Simulation summary

According to AM05, ordered W0.5Mo0.5Se2 in P-6m2 (remark: doubtful: it includes the strain energy of another functional's geometry) has an E_f of -0.64 eV per atom.